Calculated properties

crystal; symmetry; method; result
CaSr2Cs3F9; #164; r²SCAN; "mean Bader charge (Cs) 0.91 e; mean Bader charge (Sr) 1.69 e; mean Bader charge (Ca) 1.67 e; mean Bader charge (F) -0.86 e"
IrNbSi; #62; r²SCAN; "mean Bader charge (Nb) 1.30 e; mean Bader charge (Ir) -1.78 e; mean Bader charge (Si) 0.47 e"